| formula | symmetry | system | method | remark | net spin magnetization integrated over the cell [Bohr magnetons] | largest single-site spin moment (m_max) [Bohr magnetons] |
|---|---|---|---|---|---|---|
| LaTa₃O₉ | C2/m, no. 12 | N_O (site 2 of 7), 1 in 18 | DFT (PBEsol) | - | 1 | 0.499 |
| ordered Ge₀.₂₅Si₀.₇₅O₂ | Cmmm, no. 65 | neutral V_Si (site 2 of 2), 24-atom cell | DFT (r2SCAN) | - | 3.97 | 0.494 |
| ordered AlAs₀.₅Sb₀.₅ | P1, no. 1 | Se_As (site 3 of 3), 1 in 6 | DFT (r2SCAN) | doubtful | 0.111 | 0.012 |
| Li6SbAsO8 | P2 | neutral Li vacancy (site 3 of 6), 32-atom cell | DFT (PBEsol) | - | 0.999 | 0.165 |
| ordered K₀.₅Li₀.₅NbO₃ | P1, no. 1 | Ti_Nb (3-fold site), 1 in 6 | DFT (PBE) | - | 0.998 | 0.146 |
| BiSeI | Pnma | Te substituting for I, 1 in 8 | r²SCAN+D3(BJ) | - | 0.998 | 0.434 |
| TiO₂ | C222₁, no. 20 | F_O (site 3 of 3), 1 in 24 | DFT (PBE) | doubtful | 0.499 | 0.089 |
| NaI | Fm-3m | neutral I vacancy, 32-atom cell | mBJ | - | 1 | 0.005 |
| LuF₃ | P3̄m1, no. 164 | Ba_Lu, 1 in 9 | DFT (PBE) | doubtful | 0.001 | 0.000 |
| wurtzite AlN | P63mc | O substituting for N, 1 in 18 | PBE+D4 | doubtful | 0.481 | 0.027 |
| Ag₃CuI₄ | P4̄3m, no. 215 | neutral Hᵢ, 32-atom cell | DFT (PBE) | doubtful: the moment doesn't fit the electron count, so bands are partly filled on this k-mesh | 0.838 | 0.101 |
| ordered Hf₀.₂₅Zr₀.₇₅O₂ | Amm2, no. 38 | Nb_Zr (site 2 of 2), 1 in 6 | revPBE | - | 1 | 0.750 |
| orthorhombic CrVO4 | Cmcm | Hf substituting for V, 16.7% Hf | DFT (PBE) | - | 17 | 2.141 |
| InGaAl2N4 | Pm | neutral In vacancy, 32-atom cell | PBE+D3 | - | 3 | 0.580 |
| Li₃GaAl₂O₆ | C2/m, no. 12 | neutral Li_Al, 36-atom cell | PBE+D3 | - | 2 | 0.254 |
| ordered Cd₀.₅Zn₀.₅O | Cm, no. 8 | Mn_Zn, under +3% of biaxial strain in the (10-10) plane (on the ordered crystal's own axes), 25% Mn | DFT (r2SCAN) | - | 4.978 | 3.926 |